Q: What does GGA-PBEsol give for lateral Hf diffusion within the coincidence-lattice interface of Ir(111) on Ti-terminated TiN(111) (coincidence-site match of 16:13 surface cells, θ = 13.9°, TiN strain 0.8%, 0.8%) (remark: the same calculation in r2SCAN missed its lab check; an idealized interface)?
A: The energy difference between substitutional Hf and the most stable state of Hf there is 0.00 eV.